First-principles data

When In₂GeI₈ (C2/m, No. 12) is calculated with the RPA on a reaction (on r2SCAN's orbitals), the ΔE_rxn for release of solid I at the RPA level is 0.31 eV per I atom.